Computed values

Crystal  Symmetry  Case  experiment  Theory  Remark  Result
Mg2 Pd3 Pt1  No. 65  -  -  PBEsol  -  V/N 15 Å3/atom
C5 N4  No. 161  -  -  r2SCAN+D3(BJ)  doubtful  hole conductivity effective mass (directional harmonic mean) 2.916 mₑ
C3 Mn4 O1  No. 166  -  -  PBEsol  -  V/N 8 Å3/atom
As2 La2 Ni2 Si1 Sn1  No. 99  -1% equibiaxial strain in (001)  -  PET-MAD-S 1.6 (machine-learned potential)  -  V/N 21 Å3/atom
silicon diselenide  No. 20  -  -  TPSS  doubtful  me* 1.76 mₑ
Ga2 Ni2 Pb1  No. 194  -  -  r2SCAN+rVV10  -  V/N 16 Å3/atom
Cu2 In5 P4 S4 Sc1  No. 121  -  -  MACE-MPA-0 (machine-learned potential)  -  lowest q = 0 optical phonon frequency ν_opt (minus sign if imaginary) 50.36 cm^-1
As1 Be1 P1 Sn1  No. 9  -  -  PBEsol  -  formation enthalpy -0.2 eV atom⁻¹
Ag15 Pt1  No. 187  -  -  GFN1-xTB (tight binding)  -  elastic constant C44 22.60 GPa; Voigt-Reuss-Hill Poisson ratio ν_VRH 0.402; aggregate compressional wave velocity VP 3.894 km/s; polycrystalline shear wave velocity 1.577 km/s; Debye characteristic temperature from elastic data 199.9 K
Co1 Mn1 V6  No. 65  pressurized to 10 GPa  -  r2SCAN  -  V/N 12 Å3/atom
Cu3 Ni1 Ti2  No. 65  -  -  PBEsol  -  formation enthalpy 0.0 eV atom⁻¹
BaSe  Pm-3m  -  BaSe (phase not stated): smallest direct gap = 3.66 eV (2 K, at X)  DD-RSH-CAM  -  calculated min. direct gap 2.506 eV
Au2 Na1 Rb3 Sb2  No. 6  -  -  PBEsol  -  bulk modulus B0 18 GPa
TiCu2Ga5  I4/mmm  -  -  r2SCAN  -  formation enthalpy -0.2 eV atom⁻¹
Nb1 S1 Se1  No. 164  ordering with P-3m1 symmetry, 38% of pairs unlike  -  MS0  doubtful: it includes the strain energy of another functional's geometry  energy relative to the P-3m1 ordering with 25% unlike pairs -0.957 meV/atom
MgK2SnS4  P-42m  on the lattice of MgAg2SnS4  -  OFR2  -  me* 0.34 mₑ
Au1 Cl1 S2  No. 20  uniaxial strain ∥ [100]: +1%  -  rev-vdW-DF2  doubtful: two programs disagree under rev-vdW-DF2  hole conductivity effective mass (directional harmonic mean) 1.512 mₑ
Fe2Co2Al3Si  P4/mmm  +2% uniaxial strain along [001]  -  r2SCAN  -  D(E) averaged from about 0.2 eV below to about 0.2 eV above EF 0.602 states/eV per atom; spin polarisation in the vicinity of the Fermi level -37.42 %; maximum local spin moment 0.537 Bohr magnetons
Cu1 In1 O1  No. 11  -  -  PBEsol  -  formation enthalpy -0.5 eV atom⁻¹
Ga7NP6  R3m  -  -  HSE06  -  calculated band gap Eg 0.5 eV
pyrite-type zinc peroxide  -  uniaxial strain ∥ [111]: -3%  -  HSE06  -  V/N 10 Å3/atom
Al1 Cu3 Pt1  No. 44  +1.12% shear, axes [001] and [100]  -  r2SCAN+D3(BJ)-ATM  -  D(E) averaged from about 0.2 eV below to about 0.2 eV above EF 0.296 states/eV per atom
Ti2NbVO8  P2/m  +1.5% biaxial strain in the (001) plane  -  PBEsol  -  D(E) averaged from about 0.4 eV below to about 0.4 eV above EF 0.359 states/eV per atom; spin polarisation in the vicinity of the Fermi level 72.21 %; maximum local spin moment 1.544 Bohr magnetons; E(ε) − E(0) 3.978 meV/atom; ⟨σ∥⟩ (tension positive) 4.266 GPa
Pd3In7  Im-3m  -  -  PBEsol  -  V/N 21 Å3/atom
Ga4 O8 Ti1  No. 12  +4.5% shear, axes [001] and [010]  -  r2SCAN  -  average distance from each atom to its closest neighbor 1.873 Å; minimum first-shell coordination distance d_min of O 1.827 Å; longest O bond length in the first coordination shell 2.122 Å
NbCo2Al  P4/mmm  -  -  PET-OMat-S (machine-learned potential)  -  modulus of rigidity (Hill average) 83.58 GPa; polycrystalline Young's modulus (Hill) 218.0 GPa; elastic constant C11 283.5 GPa; elastic constant C12 130.0 GPa; elastic constant C13 142.5 GPa; elastic constant C33 271.0 GPa
As2 Ge1 Mg2 P2 Si1  No. 1  ordering with P1 symmetry, 50% of pairs unlike  -  HSE06  -  energy relative to the C2 ordering with 67% unlike pairs 2.813 meV/atom
C29H23OP  Cc  at 2 GPa  -  HSE06+D3(BJ)  doubtful: the cell isn't fully relaxed; without LO-TO splitting  highest optical phonon frequency at Γ 3287 cm^-1
Li5PS4Cl2  Amm2  -4.5% uniaxial strain along [010]  -  PBEsol  -  V/N 18 Å3/atom
Al4 N5 Sc1  No. 71  -  -  PBEsol  -  V/N 9 Å3/atom
In1 Pb2  No. 139  -  -  HSE06  -  lowest q = 0 optical phonon frequency ν_opt (minus sign if imaginary) 31.89 cm^-1
Na2CdSiSeS3  Cmm2  -  -  r2SCAN  -  calculated band gap Eg 2.8 eV